| crystal | system | theory | remark | mean bond distance from O to its 2 nearest-neighbor cations at the surface where the vacuum level is higher [Å] | average Bader charge of 2-fold cation-coordinated oxygen at the higher-vacuum-level surface [e] | mean bond distance from O to its 3 nearest-neighbor cations at the surface where the vacuum level is higher [Å] | average Bader charge of 3-fold cation-coordinated oxygen at the higher-vacuum-level surface [e] |
|---|---|---|---|---|---|---|---|
| free-standing (110) slab of monoclinic (P21/c) ZrO2 with 3 cation layers | nothing adsorbed on either face | r2SCAN+rVV10 | not checked against measurements | 2.01 | -1.24 | 2.15 | -1.32 |